Computed values

crystal, symmetry, system, method, remark, result
Al3In4MgN12SbSnZn2, P1, -, r2SCAN+rVV10, -, E_form -0.55 eV per atom
CaLa2ZrO6, P21/c, "(010) surface, against: GaAs", "HSE06, as a correction to r2SCAN", about 0.3 eV less on a face of like energy, HSE06 ionization potential 6.65 eV; electron affinity χ calculated with HSE06 0.50 eV
AlHI2, P2_1, -, r2SCAN+rVV10, -, E_form -0.49 eV per atom
Al4As4CdS, R3m, -, "the study of doping limits (r2SCAN, against HSE06's band edges)", -, depth of the n-type pinning level below the bottom of the conduction band 0.56 eV; p-type doping limit above the VBM 0.46 eV
Ti4TaC2N3, Immm, dilute Cu solute, r2SCAN, -, enthalpy of solution of Cu 2.27 eV; enthalpy of dissolution per Cu atom at saturation 2.27 eV; volume change per Cu solute atom 0.9 Å^3; enthalpy of solution at saturation relative to that from the pure element 0.00 eV
GeSi5, C2, -, HSE06, -, computed energy band gap 2.03 eV
Co2Cr3O12, Pbcn, -, HSE06, -, computed energy band gap 3.04 eV
GeSi2N4, P63/m, -, r2SCAN, -, B0 234 GPa
ordered Ta1.5Nb1.5Sn, P4mm, -, r2SCAN, -, E_form 0.01 eV per atom
Ta7Se2S, C2/m, -, r2SCAN+rVV10, -, G-modulus 67 GPa; modulus of elasticity in tension 169 GPa
As2Cd2SSr2, R-3m, -, r2SCAN+rVV10, -, average volume per atom 26.0 Å^3/atom
Al3Co4Zn, Im-3m, -, r2SCAN, -, average volume per atom 11.3 Å^3/atom
Ga2ZnZr, I4/mmm, -, r2SCAN, -, net magnetic moment μ 0.00 μ_B/atom
Ni5RhZr2 (0 0 1) surface, Amm2, -, r2SCAN, -, surface energy σ 2.31 J m-2
Ag35La (10-11) surface, P-6m2, -, r2SCAN, -, surface energy σ 0.94 J m-2
OSb3Zr5, Pnma, -, r2SCAN, -, G-modulus 33.2 GPa; modulus of elasticity in tension 90.7 GPa
ordered K0.5Na0.5BiTiO4, P2_1, -, r2SCAN+rVV10, -, E_form -2.39 eV per atom
WGa4, Im-3m, -, r2SCAN, -, average volume per atom 20.0 Å^3/atom
Ag7Po6, Pmm2, -, r2SCAN, -, crystal density 9.15 g/cc; cohesive energy 2.55 eV per atom; density of states at the Fermi level 0.27 per eV per atom
Sr3Cu3Mn2O4Se3, Pm, -, r2SCAN, -, crystal density 5.80 g/cc; E_compound − E_competing phases 99 meV/atom; cohesive energy 4.55 eV per atom; density of states at the Fermi level 0.20 per eV per atom
AlO4RbTi, P-1, -, "an optimally tuned hybrid (PBE-based, with a spin-orbit correction)", -, computed optimally tuned hybrid-functional separation between the lowest direct gap and the fundamental gap 0.00 eV
tin ditelluride (0001) surface, P-3m1, -, r2SCAN, -, surface energy σ 0.04 J m-2
GeMoO4, Cmmm, -, r2SCAN+U, -, computed energy band gap 1.45 eV
Bi2ScZr, P-3m1, -, r2SCAN+rVV10, -, average volume per atom 27.0 Å^3/atom